Computed values

formula, space group, method, real permittivity ε′ at 633 nm, absorptive part ε2 of the complex permittivity for 633 nm light
strontium scandium platinum arsenide Sr2ScPt3As4, No. 115, r²SCAN, 6.1, 9.7
intermetallic Sc4Pd5Au, No. 12, r²SCAN, -1.3, 11
MgGaSn2, P4/mmm, r²SCAN, -34, 19
barium copper sulfide BaCu3S3, No. 223, r²SCAN, 4.4, 0.45